Calculated properties

| formula | case | functional | remark | result |
|---|---|---|---|---|
| α-cristobalite SiO₂(101) slab bearing 4.9 single silanols (≡Si-OH) per square nanometer of surface | band of the Si-O stretch of OH bonded to Si (mixed with the bend of OH bonded to Si; motion of the slab's own bonds; the lower in wavenumber of 2 such; 2 modes per cell) at the reacting site before the step O-SiMe3* + SiH2Cl2 → O-SiH2Cl* + SiMe3Cl (earlier: SiMe3(NMe2) binds at O-H and loses NMe2 as HNMe2), 1.6 nm² supercell | PBEsol | - | d_avg of the bonds involved in the stretching mode 1.643 angstrom |
| Si(100)-(2×1), with one H on each dimer atom | band of the symmetric C-H stretch of CH3 bonded to C (mixed with the antisymmetric C-H stretch of CH3 bonded to O; 2 modes per cell) at the reacting site after the step Si-H* + Hf(MeCp)2Me(OMe) → Si-Hf(MeCp)2(OMe)* + CH4, 1.2 nm² cell | PBEsol | the product may have lower forms | d_avg of the bonds involved in the stretching mode 1.104 angstrom |
| Ru(0001), with a quarter layer of O in hcp hollows (2×2) | band of the Ru-O stretch of O bonded to Ru and W (one mode per cell) at the reacting site after the step WF6 → WF5* + F*, 1.0 nm² cell | PBEsol | the product may have lower forms | d_avg of the bonds involved in the stretching mode 2.009 angstrom |
| hydroxylated monoclinic HfO₂(-111) slab carrying 2.3 bridging and 2.3 terminal OH groups per square nanometer | band of the Hf-O stretch of O bonded to two Hf and Ru (mixed with the antisymmetric Hf-O stretch of O bonded to three Hf and Ru; Ru-O stretch of O bonded to two Hf and Ru; the higher in wavenumber of 2 such; one mode per cell) at the reacting site after the step O-H* + RuCp2 → O-Ru(C5H5)* + CpH, 1.3 nm² supercell | r2SCAN+rVV10 | the product may have lower forms | d_avg of the bonds involved in the stretching mode 2.047 angstrom; k∥ (Cartesian, interatomic, along the bond) 9.3 eV/Å² |
| a-InGaZnO₄ with 6.9 surface OH sites per nm² | band of the symmetric C-H stretch of CH3 bonded to C (3 modes per cell) at the reacting site after the step O-H* + Si(OEt)4 → O-Si(OEt)3* + EtOH, 1.2 nm² supercell | PBEsol | one small patch, and a learned potential made the glass; the product may have lower forms | d_avg of the bonds involved in the stretching mode 1.104 angstrom |
| bare Mo(110) | band of the C-H stretch of CH3 bonded to In and Mo (the higher in wavenumber of 2 such; one mode per cell) at the reacting site after the step InMe3 → InMe2* + Me*, 1.1 nm² cell | r2SCAN+rVV10 | the product may have lower forms | d_avg of the bonds involved in the stretching mode 1.093 angstrom; k∥ (Cartesian, interatomic, along the bond) 30.4 eV/Å² |
| β-Si₃N₄(0001) with 6.0 NH₂/nm² and 6.0 NH/nm² | band of the symmetric N-H stretch of weakly hydrogen-bonded NH2 bonded to Hf and Si (the lower in wavenumber of 2 such; one mode per cell) at the reacting site after the step N-HfCl2(NH2)* + NH3 → N-HfCl(NH2)2* + HCl (earlier: HfCl4 binds at N-H and loses Cl as HCl, then NH3 replaces the grafted group's Cl with NH2, releasing HCl), 1.5 nm² supercell | r2SCAN+rVV10 | the product may have lower forms | d_avg of the bonds involved in the stretching mode 1.020 angstrom; k∥ (Cartesian, interatomic, along the bond) 38.5 eV/Å²; H···Cl hydrogen-bond length 2.34 angstrom |
| bare TiN(100) | band of the symmetric C-H stretch of CH3 bonded to Si (3 modes per cell) at the reacting site after the step SiMe3Cl → SiMe3* + Cl*, 1.2 nm² cell | PBEsol | the product may have lower forms | d_avg of the bonds involved in the stretching mode 1.110 angstrom |
| hydroxylated α-Al₂O₃(0001) with a bridging OH density of 15.3 nm⁻² | band of the antisymmetric C-H stretch of CH2 bonded to C and Ru (2 modes per cell) at the reacting site after the step Ru(dmbd)(CO)3 → Ru(dmbd)(CO)2* + CO (dmbd = 2,3-dimethylbutadiene), 1.4 nm² supercell | r2SCAN+rVV10 | the product may have lower forms | d_avg of the bonds involved in the stretching mode 1.089 angstrom; k∥ (Cartesian, interatomic, along the bond) 31.2 eV/Å² |
| clean Ir(111) surface | band of the symmetric Ir-O stretch of OH bonded to two Ir (one mode per cell) at the reacting site after the step H2O → OH* + H* (H2O dissociates at a bond to H), 1.0 nm² supercell | rev-vdW-DF2 | the product may have lower forms | d_avg of the bonds involved in the stretching mode 2.155 angstrom |